zinc tin nitride (ZnSnN2) [R-3m], in the ZnGeN2 lattice | PBEsol | mean distance to the closest neighbouring atom 2.117 Å | Sn-site bond length averaged over the 6 nearest neighbours 2.116 Å
copper indium oxide (CuInO2) [P-6m2], in the CuScO2 lattice | PBEsol | mean distance to the closest neighbouring atom 2.092 Å | In-site bond length averaged over the 5 nearest neighbours 2.102 Å
MnP-type nickel monosilicide [Pnma], (001) biaxial strain, ε_∥ = +2%, ε_⊥ = 0 | PBE | mean distance to the closest neighbouring atom 2.311 Å | minimum first-shell distance around Ni 2.311 Å | largest Ni–ligand distance in the first coordination shell 2.738 Å
TiZrHfSiO8 [I-4m2], (001) biaxial strain, ε_∥ = +1.6%, ε_⊥ = 0 | PBE | mean distance to the closest neighbouring atom 1.810 Å | minimum first-shell distance around Ti 1.813 Å | largest Ti–ligand distance in the first coordination shell 1.813 Å
ordered MoS0.25Se1.75 [Cm], uniaxially strained by +1.6% along [010], zero transverse strain | PBE+D3(BJ) | mean distance to the closest neighbouring atom 2.496 Å | minimum first-shell distance around S 2.401 Å | largest S–ligand distance in the first coordination shell 2.419 Å
TiWV2O8 [Pm], in the Hf2WTiO8 lattice | PBEsol | mean distance to the closest neighbouring atom 1.922 Å | V-site bond length averaged over the 6 nearest neighbours 2.050 Å
Ga6SeS5 [Cm], +3% biaxial strain in the (100) plane, other dimensions held | PBE+D3(BJ) | mean distance to the closest neighbouring atom 2.390 Å | minimum first-shell distance around Ga 2.368 Å | largest Ga–ligand distance in the first coordination shell 2.491 Å
NbS2Cl2, 2D slab, in the NbS2Br2 lattice | r²SCAN | mean distance to the closest neighbouring atom 2.349 Å | distance between the outermost atomic planes 4.018 Å | Cl-site bond length averaged over the 2 nearest neighbours 2.653 Å